Calculated properties

Li on Zn's site next to Mg on Zn's site in wurtzite ZnO (space group P63mc) (charge 0, spin 1/2, about Cs symmetry, nucleus: Zn with 4 O at 1.94 to 2.01 Å, 2.01 Å from the atom with the most spin, mean of 2 alike) was studied in r²SCAN on HSE06 geometries, where its ⁶⁷Zn quadrupolar coupling constant CQ equals 11.6 MHz and its Voronoi atomic spin population ρ equals 0.012 electrons.